When a Si atom (bonded to 4 O) of intact adsorbed Si(OEt)4 on clean Cu(111) (coverage 0.67 per nm²) is calculated with r²SCAN+rVV10, the d_min(Si–O) is 1.62 Å, the maximum Si–O bond length is 1.63 Å and the z − z(top heavy atom of the adsorbate-free surface) is 3.0 Å.